At the r²SCAN level, the (010) face of Mg₂Ag₃In (No. 65) (13.9-Å-thick slab) shows an E_vac − E_F of 4.22 eV.

According to LDA, the (001) face of Sc₂CoSiGe (No. 12) (8.3-Å-thick slab) has an E_vac − E_F of 3.60 eV.